- ordered W0.5Mo0.5Te2 in P-6m2, no. 187: PBE+D3(BJ) shear modulus (VRH average) 40.77 GPa, polycrystalline Young's modulus (Hill) 95.52 GPa, elastic stiffness coefficient c11 138.8 GPa, elastic stiffness coefficient c12 26.91 GPa, elastic stiffness coefficient c13 15.39 GPa
- ordered AlP0.5As0.5 in P-4m2, no. 115: LDA shear modulus (VRH average) 45.98 GPa, polycrystalline Young's modulus (Hill) 116.1 GPa, elastic stiffness coefficient c11 152.2 GPa, elastic stiffness coefficient c12 32.20 GPa, elastic stiffness coefficient c13 60.47 GPa
- scandium orthoaluminate in Cm, no. 8: SevenNet-l3i5 (machine-learned potential) shear modulus (VRH average) 65.67 GPa, polycrystalline Young's modulus (Hill) 173.1 GPa, ν_VRH 0.318, isotropic aggregate V_P 8.258 km s⁻¹, speed of sound (shear waves, polycrystal) 4.268 km s⁻¹, Debye temperature derived from elastic moduli 638.7 K [experimental value: ScAlO3 (Pnma): transverse speed of sound = 4.86 km/s (polycrystal, bulk density 4.15 g/cm3); ScAlO3 (perovskite, Pnma): shear modulus = 140 GPa (isotropic aggregate value), longitudinal speed of sound = 10.08 km/s (isotropic aggregate)]
- Pd5Sc in F-43m, no. 216: PET-OMat-S (machine-learned potential) shear modulus (VRH average) 51.05 GPa, polycrystalline Young's modulus (Hill) 136.6 GPa, elastic stiffness coefficient c11 196.3 GPa, elastic stiffness coefficient c12 112.7 GPa, elastic stiffness coefficient c44 58.31 GPa